RbBeI3 (C2/m), (001) surface, 6.0 Å film by r²SCAN => ionization potential 6.07 eV
BiSb2GaSe6 (Cm), sheet, 2 layers by r2SCAN+rVV10 (remark: doubtful) => ionization potential 5.74 eV